First-principles data

Crystal, Space group, Case, Method, Remark, Result
inward diffusion of S at the Si/Ti-terminated Ti5Si3(0001) surface, -, "2.1 S atoms/nm², from its most stable site on the surface to that up to 2.15 Å deep", BEEF-vdW on rescaled rev-vdW-DF2 geometries, not checked against measurements, overall classical barrier height (ZPE excluded) 3.07 eV
RuAl, Pm-3m, "Cr migration by the vacancy mechanism, on Al's site, paired with a vacancy of Al", RPBE on r2SCAN geometries, in the lowest pair an atom of Ru has filled the Al vacancy and left its own site empty, magnetic moment of Cr in the lowest-energy state 1.33 μ_B
first transition state in the aqueous cleavage of the Si-O bond of Si(CH3)2(OH)-OSiH3 (a cluster model of a low-k organosilicate) by F⁻ with NH4⁺, -, "3 further explicit waters, etchant at 1 mol/L, its parts already together, associative path; at this point: Si-F forms", B3LYP-D4/C-PCM, -, Si–O(leaving group) distance 1.734 angstrom; unsigned wavenumber of the imaginary mode 136 cm^-1; Si-F distance (forming bond) 2.233 angstrom; attack angle relative to the bond to the leaving group 171 °
WZ Zn0.67Mg0.33O(0001) between N-terminated MoN(0001) plates with no voltage across them, -, "film thickness: 8 cation planes, alloy order: zigzag minority-cation chains, electrodes: NiAs-type MoN strained to the film, interfaces: abrupt, single domain", r2SCAN+rVV10, "the same calculation in HSE06 missed its lab check; an electrode reconstructed; carriers spilled into the film in r2SCAN+rVV10, so barriers and fields reflect a pinned band edge, not the interface", electron Schottky barrier height with polarization pointing away from the interface 2.24 eV; electron barrier height for polarization directed toward the interface 1.74 eV; p-type SBH (polarization away from the interface) -0.08 eV; E_F − E_V at the interface that the polarisation points towards 0.43 eV
gaseous VCl3(OSiMe3), -, name: trichloro(trimethylsiloxo)vanadium, ωB97M-V//ωB97X-D3(BJ), -, proportion of V 3d character in the extra electron's orbital in the optimised anion structure 72 %; proportion of Cl 3p character in the extra electron's orbital in the optimised anion structure 17 %; proportion of O 2p character in the extra electron's orbital in the optimised anion structure 6 %; weight of the relaxed anion's excess-electron orbital outside the span of the occupied free-atom shells 4 %; r.m.s. radius of the attached electron's orbital in the geometry-optimised anion 1.4 angstrom
Si–Ge scission in SiGe by F⁻(aq) with NH4⁺(aq) (cluster model: SiH(GeH3)2-GeH3), -, "extra explicit H2O: 3, etchant: 1 mol/L, preassociated, mechanism: associative", ωB97M-V/C-PCM//B3LYP-D4, "this method missed its lab check; no saddle was found, so a constrained structure stands in for it", "Gibbs energy at 25 °C of the second transition state, where the silicon–germanium bond breaks, referenced to infinitely separated reactants 89.6 kJ/mol"
monoclinic ZrO2, P21/c, "Cd on Zr's site, charge -1, spin 1/2, about C1 symmetry, nucleus: O with 3 Zr at 2.14 to 2.24 Å and 1 Cd at 2.34 Å, 2.68 Å from the atom with the most spin", HSE, this charge is never the stable one, p contribution to the site's PAW-sphere spin magnetisation 0.028 electrons
amorphous 1:4:1 indium-gallium-zinc oxide, -, "O atom (neighbours Ga at 1.86 Å (which has 4 O), Ga at 1.86 Å (4 O), Ga at 2.08 Å (5 O), Zn at 2.38 Å (4 O); 3.11 Å from the defect) at an O vacancy holding one H (charge -1; as H on metal; the missing O was bonded to 1 In, 1 Ga and 1 Zn; nearest metals Zn at 2.2 Å, Ga at 2.2 Å, In at 2.5 Å, Ga at 2.8 Å and Zn at 3.1 Å)", r²SCAN, "such values missed their lab check; a learned potential made the glass; it may ionize in a larger cell; metals trap two of the electrons, and in HSE06 such forms are almost never as stable as charge +1", ¹⁷O quadrupolar coupling constant C_Q -2.86 MHz; EFG asymmetry parameter η 0.70
bare β-Ga2O3 (010) surface, -, "F atom (in F5W; bonded to W, and to Ga of the surface; F-W 2.28 Å, F-surface Ga 1.84 Å) of reacted WF6 (split into F5W (on Ga and O) and F (on Ga)), at a coverage of 0.73/nm²", r2SCAN+rVV10, "the surface is metastable, as it has a lower form; other products may be lower", height above the topmost non-hydrogen atom of the adsorbate-free surface 1.6 angstrom
Ir(111)-(2×2) with 0.25 ML of O in fcc sites, -, "O atom (bonded to C; O-C 1.18 Å; one of 2 alike) of intact adsorbed dicobalt hexacarbonyl tert-butylacetylene, at a coverage of 0.98/nm²", r2SCAN on r2SCAN+rVV10 geometries, "at best metastable, as a reacted form is lower", "O Bader charge (ground state) -1.14 e; QTAIM charge of O in the presence of the core hole, including the hole's charge -0.73 e; core-hole-induced increase in the adsorbate's Bader electron count (overestimates CT) 0.82; max–min spread in initial-state O 1s chemical shifts among like atoms 0.27 eV"
amorphous Ga-Zn-O with Ga:Zn = 5:1, -, "O atom (bonded to 2 Ga and 1 Zn; 3.82 Å from the defect) at interstitial H (charge -1; as H on metal; nearest metals Ga at 1.5 Å, Zn at 2.1 Å, Ga at 2.5 Å, Ga at 2.8 Å and Ga at 2.9 Å)", r²SCAN, "not checked against measurements; a learned potential made the glass; usually not the lowest form at this charge; without the cell's charged background, about 0.2 eV higher per unit of positive charge; with the core hole its sign may differ", "initial-state O 1s binding energy relative to the average for oxygen in the defect-free film -0.12 eV; O 1s BE shift (initial state only, same atom, defective minus pristine) -0.01 eV"
product adduct in the gas-phase ligand-exchange reaction of NbHF4 with AlH3 to give NbH2F3 and AlH2F, -, total electron spin 0, PBE0-D3(BJ)//ωB97X-D3(BJ), not checked against measurements, enthalpy at 298 K with respect to the infinitely separated reactants -164.8 kJ/mol
Cu substituted for Mo at the coincidence interface of tetragonal MoSi2(110) and the N-terminated wurtzite AlN(000-1) surface, -, "one solute per 0.71 nm² of interface, lattice-matched at 4:9 surface cells with a 0.1° twist, mismatch strain of -2.8% and -3.1% taken up by AlN", r²SCAN, "this method missed its lab check; an idealized interface, with no sites tried inside the AlN; may depend strongly on the coverage; the conductor would break within itself first; the fracture surfaces are metastable; includes a transfer of charge that parted faces wouldn't have", "ΔW_sep per solute atom (Rice-Wang), solute on the AlN fracture surface, negative for embrittlement -1.69 eV; ΔW_sep (solute on the AlN fracture surface) -0.38 J/m2"
Ru(0001) (clean), -, "band of the C-C stretch of CH bonded to two C and Ru (mixed with the bend of CH bonded to two C and Ru; the 2nd highest in wavenumber of 5 such; 2 modes per cell) at the reacting site after the step RuCp2 → Ru(C5H5)* + C5H5*, in-plane cell area of 1.0 nm²", r2SCAN+rVV10, such values missed their lab check in r2SCAN+rVV10; the product may have lower forms, lowest harmonic frequency in the band 1298 cm^-1; harmonic frequency ω of the band's highest-frequency mode 1303 cm^-1
isolated Au adatom on Al(100), -, -, RPBE, the same calculation in r2SCAN+rVV10 missed its lab check on barriers, minimum activation energy for surface diffusion by hopping 0.744 eV; surface exchange barrier 0.420 eV
amorphous In-Ga-O with In:Ga = 2:1, -, "In atom (bonded to 5 O at 2.10 to 2.28 Å), undefected host, quenched structure no. 8", HSE06 on r2SCAN geometries, "such values missed their lab check, which had only other elements; a learned potential made the glass; the sign means little, as η is near 1", ¹¹⁵In quadrupolar coupling constant C_Q 159 MHz
amorphous InGaZnO4 generated with a cooling rate of 3 K/ps, -, "Zn atom (bonded to 4 O at 1.92 to 2.05 Å), undefected host, quenched structure no. 6", r²SCAN, such values missed their lab check; a learned potential made the glass, C_Q(⁶⁷Zn) 36.0 MHz; EFG asymmetry parameter η 0.40
"isolated Al_ad on Co(0001) (biaxial tension, ε = 1.5%)", -, -, r2SCAN+rVV10, not checked against measurements, minimum activation energy for surface diffusion by hopping 0.153 eV
amorphous Si3N4 surface with 4.3 NH2 and 4.3 NH groups per nm², -, "C atom (in C11H20O2; bonded to H and 2 C) of reacted 2,2,6,6-tetramethyl-3,5-heptanedione (enol) (inserted into a surface Si-N bond), at a coverage of 0.43/nm²", r2SCAN ΔSCF on r2SCAN+rVV10 geometries, "its lab check passed, but had no case like this; one small patch, and a learned potential made the glass; the surface is metastable, as it has a lower form; other products may be lower", "C 1s core-level binding energy (CLBE, from the surface's pre-adsorption vacuum level, aligned to one measured peak) 287.96 eV"
zircon-type ZrSiO4, -, "nitrogen-for-oxygen substitution, charge +2, spin 1/2, about C1 symmetry, nucleus: O with 1 Si at 1.60 Å and 2 Zr at 2.15 to 2.35 Å, 2.5 Å from the atom with the most spin", r2SCAN on HSE06 geometries, "a lower, rearranged state exists", ¹⁷O nuclear quadrupole coupling e²Qq/h -2.76 MHz; site spin magnetisation (Voronoi-cell integration) 0.053 electrons
"the aqueous cleavage of the Zn-O bond of Zn(OH)(H2O)2-OGa(OH)2(H2O) (a cluster model of an oxide of In, Ga, Zn or Sn, such as IGZO or ITO) by H3PO4", -, "3 further explicit waters, etchant at 1 mol/L, a path on which the metal first binds the new group", ωB97M-V/SMD//B3LYP-D4, "this method missed its lab check; includes the metal's uptake of water; the metal may hold too few waters; forms with a further bridge, which can be much lower, were left out", "E_el(TS1, Zn-O formation) − E_el(separated reactants) -133.6 kJ/mol; relative electronic energy of the product complex (separated reactants set to zero) -139.9 kJ/mol"
"rutile SnO2, clean (110) surface", -, "ordered monolayer of the carboxylic acid C13H26O2 (R-COOH → RCOO* + H*, R = dodecyl, H* on a surface anion), 4.66 × 10¹⁴ molecules/cm², 2 per cell", rev-vdW-DF2, "this kind of calculation missed its lab check; sensitive to the slab's thickness; not every molecule is bonded to the surface; protons moved, so the layer isn't quite the equation's product", "z_max(molecules) − z_max(uncoated surface), excluding H atoms 14.1 angstrom"
"3-atom Au cluster on hydroxylated monoclinic HfO2(-111), with 2.3 terminal OH and 2.3 bridging OH per nm²", -, unreacted with the surface, GGA-PBEsol, the same calculation in r2SCAN+rVV10 missed its lab check, relative energy of the upright or heaped isomer with respect to the flat-lying isomer 0.41 eV
W(110) with half a monolayer of O adsorbed at three-fold hollows in a (2×1) pattern, -, "Mo atom (in F5Mo; bonded to 5 F, and to O of the surface) of reacted MoF6 (split into F5Mo (on O and W) and F (on W)), at a coverage of 0.88/nm²", PBEsol ΔSCF on r2SCAN+rVV10 geometries, "its lab check passed, but had no case like this; its calibration, in a metal, may not carry over; other products may be lower; less sure for a transition metal in a compound", "Mo 3d5/2 BE (vs. E_F, one-point calibration to experiment) 230.32 eV"